First-principles data

r2SCAN ΔSCF on r2SCAN+rVV10 geometries run on clean AlN(10-10), C atom (in C4H10Ga; bonded to 3 H and C; one of 2 alike) of reacted GaEt3 (split into C4H10Ga (on Al and N) and C2H5 (on Al)), adsorbate coverage of 1.08 per nm² (remark: not checked against measurements; other products may be lower) finished: C 1s core-level shift (CLS) referenced to the C atom with 3 H and one C as neighbors in an isolated GaEt3 molecule = 0.07 eV, initial-state part of the C 1s shift (relative to C bonded to 3 H and C in gaseous GaEt3) = 1.59 eV, final-state effect on the C 1s BE shift relative to C bonded to 3 H and C in gaseous GaEt3 = -1.52 eV
PBEsol ΔSCF on r2SCAN+rVV10 geometries run on Si(100)-(2×1) with one OH and one H coadsorbed on each dimer in a non-alternating arrangement along the row, C atom (in C12H33HfN4; bonded to 3 H and N; one of 4 alike) of reacted Hf(NEtMe)4 (turned into C12H33HfN4 (with H from the slab, on O)), adsorbate coverage of 0.42 per nm² (remark: not checked against measurements; the surface is metastable, as it has a lower form; other products may be lower) finished: carbon 1s core-electron binding-energy shift relative to C bonded to 3 H and N in gaseous Hf(NEtMe)4, averaged over 4 such atoms = -1.34 eV
HSE06 ΔSCF run on SiO2/4H-SiC(11-20) stack, C atom (bonded to 4 Si at 1.81 to 1.91 Å; bonded to the added Si; 2.3 Å into the 4H-SiC from the interface) at Si on C's site (charge +2; 2.6 Å into the 4H-SiC from the interface) in a stack (remark: atoms' shifts narrowly missed their lab check; one small model of the interface; includes a wider rearrangement of the stack; atoms move off their sites; not converged with the cell's size) finished: C 1s chemical shift relative to the same atom in the absence of the defect = 0.78 eV
RPBE ΔSCF on r2SCAN+rVV10 geometries run on bare (0001)-oriented ruthenium surface, C atom (bonded to H, 2 C and Pt) of intact adsorbed Pt(MeCp)Me3, adsorbate coverage of 0.99 per nm² (remark: not checked against measurements; partly dissociated, with a bond stretched by over 18%; at best metastable, as a reacted form is lower) finished: core-level C 1s binding-energy shift (relative to C bonded to H, 2 C and Pt in gaseous Pt(MeCp)Me3, 1.41, 1.43 and 2.33 Å from its heavy neighbours, after adding the adsorbate-free surface's work function) = -1.45 eV
r2SCAN ΔSCF on r2SCAN+rVV10 geometries run on α-cristobalite SiO2(101) surface with 2.4 OSi(CH3)3 and 2.4 OH groups per nm², C atom (in a molecule with no bond to the surface; bonded to 3 H and N; one of 4 alike) of intact adsorbed Hf(NEtMe)4, adsorbate coverage of 0.61 per nm² (remark: not checked against measurements; one of several forms of this termination) finished: carbon 1s core-electron binding-energy shift relative to C bonded to 3 H and N in gaseous Hf(NEtMe)4, averaged over 4 such atoms = -0.86 eV, initial-state contribution to the C 1s core-level binding-energy shift relative to C bonded to 3 H and N in gaseous Hf(NEtMe)4, averaged over 4 such atoms = -0.28 eV, ΔBE_final(C 1s) vs. gas-phase TEMAHf, C with 3 H and N neighbours, mean over 4 such atoms = -0.58 eV
HSE06 ΔSCF on r2SCAN+rVV10 geometries run on hydroxylated (-111) face of monoclinic-phase ZrO2 bearing 4.5 bridging OH groups per square nanometer, C atom (bonded to 3 H and C; one of 4 alike) of intact adsorbed SiH3(NiPr2), adsorbate coverage of 0.75 per nm² (remark: not checked against measurements; a bond of the surface opens) finished: C 1s core-electron binding energy shift (ΔCEBE) relative to C bound to 3 H and C in an isolated SiH3(NiPr2) molecule = -1.29 eV
r2SCAN ΔSCF on r2SCAN+rVV10 geometries run on bare (111)-oriented copper surface, C atom (in CH2; bonded to 2 H, and to 3 Cu of the surface) of the adsorbed product of the step Me* → CH2* + H* (earlier: Me is adsorbed alone), adsorbate coverage of 1.14 per nm² (remark: not checked against measurements; the product may have lower forms) finished: work-function-corrected C 1s binding energy shift vs. C with 4 bonded H neighbours in CH4 vapour (Φ of the adsorbate-free surface added) = -3.43 eV, C 1s binding-energy shift excluding final-state relaxation, with the pre-adsorption surface work function added (reference: C bonded to 4 H in gas-phase CH4) = 1.68 eV, final-state (FS) term of the C 1s CLS (ref. C bound to 4 H in CH4 gas, adsorbate-free surface WF added) = -5.11 eV
r2SCAN ΔSCF on r2SCAN+rVV10 geometries run on NH2- and NH-covered beta-phase Si3N4(0001) (6.0 and 6.0 per nm², respectively), C atom (in a molecule with no bond to the surface; bonded to 3 H and N; one of 8 alike) of intact adsorbed Hf(NMe2)4, adsorbate coverage of 0.67 per nm² (remark: not checked against measurements) finished: C 1s core-level shift (CLS) vs. C bonded to 3 H and N in gas-phase TDMAH, averaged over 8 such atoms = -0.62 eV, ΔEIS(C 1s) relative to C bonded to 3 H and N in gaseous Hf(NMe2)4, averaged over 8 such atoms = -0.05 eV, C 1s CLS final-state contribution (ref. C bonded to 3 H and N, gaseous Hf(NMe2)4, mean over 8 such atoms) = -0.57 eV
PBEsol ΔSCF on r2SCAN+rVV10 geometries run on pristine monoclinic HfO2(001), C atom (bonded to 2 H, O and C; one of 4 alike) of intact adsorbed Si(OEt)4, adsorbate coverage of 0.95 per nm² (remark: not checked against measurements; the surface is metastable, as it has a lower form; partly dissociated, with a bond stretched by over 18%; at best metastable, as a reacted form is lower) finished: shift in C 1s binding energy relative to C bonded to 2 H, O and C in gas-phase Si(OEt)4 (TEOS) = -0.09 eV
PBEsol ΔSCF on r2SCAN+rVV10 geometries run on bare (111)-oriented iridium surface, C atom (bonded to 2 H, N and C; C-N 1.46 Å, C-C 1.52 Å) of intact adsorbed Zr(NEtMe)4, adsorbate coverage of 0.63 per nm² (remark: not checked against measurements) finished: core-level C 1s binding-energy shift (relative to C bonded to 2 H, N and C in gaseous Zr(NEtMe)4, after adding the adsorbate-free surface's work function) = -0.42 eV
r2SCAN ΔSCF on r2SCAN+rVV10 geometries run on clean α-Al2O3(0001), C atom (bonded to H and C, and to Al of the surface) of intact adsorbed C2H2, adsorbate coverage of 0.73 per nm² (remark: not checked against measurements) finished: C 1s BE shift (ref. C bound to H and C in C2H2 gas) = -3.41 eV, initial-state contribution to the C 1s XPS shift relative to C bonded to H and C in the isolated C2H2 molecule = -1.46 eV, final-state (screening) part of the C 1s shift relative to C bonded to H and C in gaseous C2H2 = -1.95 eV
RPBE ΔSCF on r2SCAN+rVV10 geometries run on bare Co(0001), C atom (bonded to H and 2 N; C-N 1.32 to 1.34 Å) of intact adsorbed 1,2,4-triazole, coverage 1.19 per nm² (remark: not checked against measurements; a charge-transfer final state, so the main line may lie higher) finished: core-level C 1s binding-energy shift (relative to C bonded to H and 2 N in gaseous triazole, 1.32 and 1.34 Å from its heavy neighbours, after adding the adsorbate-free surface's work function) = -1.58 eV
HSE06 ΔSCF on r2SCAN geometries run on C in Fd-3m, substitutional Mg next to substitutional Be, charge -2, atom: C with 3 C at 1.51 to 1.55 Å, 1 Be at 1.61 Å and 1 Mg at 2.25 Å, 1.6 Å from the defect (remark: such values missed their lab check; one k-point can split like atoms by about 0.3 eV) finished: C 1s core-level shift (CLS) referenced to the ideal bulk crystal = -3.11 eV
PBEsol ΔSCF on r2SCAN+rVV10 geometries run on hydroxylated bixbyite In2O3(111), with 3.4 bridging OH per nm², C atom (in C5HF6O2; bonded to H and 2 C) of reacted hexafluoroacetylacetone (enol) (split into C5HF6O2 (on In) and H (on O)), coverage 0.56 per nm² (remark: not checked against measurements; other products may be lower) finished: C 1s binding energy shift vs. C bound to H and 2 C in gaseous hexafluoroacetylacetone = -2.48 eV
HSE06 ΔSCF on r2SCAN+rVV10 geometries run on clean GaN(10-10), C atom (bonded to 3 H and Al; one of 2 alike) of intact adsorbed AlMe3, adsorbate coverage of 1.01 per nm² (remark: not checked against measurements; partly dissociated, with a bond stretched by over 18%; at best metastable, as a reacted form is lower) finished: C 1s core-level shift (CLS) referenced to C coordinated by 3 H and Al in the free AlMe3 molecule = -1.08 eV
RPBE ΔSCF on r2SCAN+rVV10 geometries run on bare (111)-oriented rhodium surface, C atom (in C4CrO4; bonded to O and Cr) of reacted Cr(CO)6 (split into C4CrO4 (on Rh) and 2 × CO (on Rh)), adsorbate coverage of 1.01 per nm² (remark: not checked against measurements; other products may be lower) finished: C 1s CLS with the bare substrate's work function added, vs. gaseous Cr(CO)6 (C site bonded to O and Cr) = -3.09 eV
PBEsol ΔSCF on r2SCAN+rVV10 geometries run on hydroxylated rutile SnO2(110) with terminal OH groups at 4.7 per nm² and bridging OH groups at 4.7 per nm², C atom (in C2F3O2; bonded to 3 F and C) of the adsorbed product of the step OH* + CF3COOH → O2CCF3* + H2O, adsorbate coverage of 0.78 per nm² (remark: not checked against measurements; the product may have lower forms) finished: C 1s core-electron binding energy shift (ΔCEBE) relative to C bound to 3 F and C in an isolated CF3COOH molecule = -1.97 eV
r2SCAN ΔSCF on r2SCAN+rVV10 geometries run on bare θ-TaN(0001), ending in Ta, C atom (in C5HF6O2; bonded to O and 2 C, and to Ta of the surface; one of 2 alike) of reacted hexafluoroacetylacetone (enol) (split into C5HF6O2 (on Ta) and H (on Ta)), adsorbate coverage of 1.12 per nm² (remark: not checked against measurements; the surface is metastable, as it has a lower form; other products may be lower) finished: core-level C 1s binding-energy shift (relative to C bonded to O and 2 C in gaseous Hhfac, a mean over 2 such atoms, after adding the adsorbate-free surface's work function) = -4.06 eV, initial-state part of the C 1s shift (relative to C bonded to O and 2 C in gaseous Hhfac, a mean over 2 such atoms, after adding the adsorbate-free surface's work function) = -0.91 eV, final-state (screening) part of the C 1s shift (relative to C bonded to O and 2 C in gaseous Hhfac, a mean over 2 such atoms, after adding the adsorbate-free surface's work function) = -3.15 eV
PBEsol ΔSCF on r2SCAN+rVV10 geometries run on hydroxylated hexagonal La2O3(0001) (10.0 OH/nm²), C atom (bonded to 2 O and C, and to O of the surface) of intact adsorbed acetic acid, adsorbate coverage of 0.83 per nm² (remark: not checked against measurements; one of several forms of this termination; the surface is metastable, as it has a lower form; at best metastable, as a reacted form is lower; a bond of the surface opens; a little less sure, as it converged slowly) finished: C 1s core-electron binding energy shift (ΔCEBE) relative to C bound to 2 O and C in an isolated AcOH molecule = -2.68 eV
RPBE ΔSCF on r2SCAN+rVV10 geometries run on pristine (001) facet of C54-type TiSi2, C atom (bonded to 3 H and Zn, and to Ti of the surface; one of 2 alike) of intact adsorbed ZnMe2, adsorbate coverage of 0.64 per nm² (remark: not checked against measurements; the thin slab distorts; the surface is metastable, as it has a lower form) finished: ΔBE(C 1s) + Φ(adsorbate-free surface), relative to C coordinated to 3 H and one Zn in gaseous ZnMe2 = -1.92 eV
CCSD(T) with a fixed core hole on r2SCAN+rVV10 geometries run on gaseous acetone, C atom (bonded to O and 2 C), gas phase, single molecule finished: C 1s chemical shift referenced to the carbon atom bonded to 4 H in the free CH4 molecule = 2.89 eV
HSE06 ΔSCF on r2SCAN geometries run on 4H-SiC in P63mc, S on C's site next to interstitial H, 4H polytype, charge +1, on the C site with 4 Si at 1.89 Å, atom: C with 4 Si at 1.85 to 1.90 Å, 3.1 Å from the defect (remark: such values missed their lab check) finished: carbon 1s core-electron binding energy minus its value at the same site in the defect-free lattice = 0.57 eV, C 1s core-level binding energy shift relative to the average over C sites in the perfect crystal = 0.55 eV
PBEsol ΔSCF on r2SCAN+rVV10 geometries run on unfunctionalized (10-10) face of ZnO in the wurtzite structure, C atom (bonded to 3 H and C) of intact adsorbed EtSH, adsorbate coverage of 0.75 per nm² (remark: not checked against measurements; at best metastable, as a reacted form is lower) finished: C 1s BE shift referenced to C with 3 H and one C as bonded neighbours in ethanethiol vapour = -0.30 eV